r2SCAN+D3(BJ)-ATM run on N4NaScZn4 (P2/m), neutral Va_N center (next to 1 Na, 2 Sc and 4 Zn), 30-atom cell, chemical potentials of the pure elements (remark: doubtful: it includes the strain energy of another functional's geometry) finished: formation energy = 2.58 eV